Task: estimate the r2SCAN result for PbTi2O6 in P-31m.
Answer: formation energy from the elements -2.5 eV/atom

Q: What does r2SCAN give for GeSeS in P21/c?
A: The formation energy from the elements is -0.4 eV/atom.

Q: What does r2SCAN give for tetragonal NaAcS2 in I4_1/amd?
A: The formation energy from the elements is -2.1 eV/atom.

Q: What does r2SCAN give for cubic FeTiTe in F-43m?
A: The formation energy from the elements is -0.4 eV/atom.

Q: What does r2SCAN+rVV10 give for SrInAs in P4/nmm?
A: The formation energy from the elements is -0.9 eV/atom.

Q: What does r2SCAN give for hexagonal Laves phase WBe2?
A: The formation energy from the elements is -0.3 eV/atom.

Task: estimate the r2SCAN result for Cs2LiTbCl6 in Fm-3m.
Answer: formation energy from the elements -2.5 eV/atom

Task: estimate the r2SCAN result for monoclinic Sc3AsS2 in C2/m.
Answer: formation energy from the elements -2.0 eV/atom

Q: What does r2SCAN+rVV10 give for Na5Nd4Ge4O16F in I-4?
A: The formation energy from the elements is -2.7 eV/atom.

Task: estimate the r2SCAN result for monoclinic Sc5GeSe5 in C2/m.
Answer: formation energy from the elements -1.8 eV/atom

Q: What does r2SCAN give for tetragonal Er5BS4 in I4/m?
A: The formation energy from the elements is -2.0 eV/atom.

Q: What does r2SCAN+rVV10 give for orthorhombic BiZn2O2(AsO4) in Pnma?
A: The formation energy from the elements is -1.5 eV/atom.

Q: What does HSE06 give for rhombohedral Li2ZrTeO6 in R3?
A: The formation energy from the elements is -2.2 eV/atom.

Q: What does r2SCAN give for wittichenite-type Cu3SbS3?
A: The formation energy from the elements is -0.3 eV/atom.
Measurements on Cu3SbS3 (phase not stated) find a formation enthalpy of -189.3 kJ/mol (298 K, EMF).

Q: What does r2SCAN give for NiAs-type VP?
A: The formation energy from the elements is -0.9 eV/atom.
In the lab, it shows a formation enthalpy of -255.2 kJ/mol (298 K).

Task: estimate the r2SCAN result for tetragonal YPt2Al2 in I4/mmm.
Answer: formation energy from the elements -1.2 eV/atom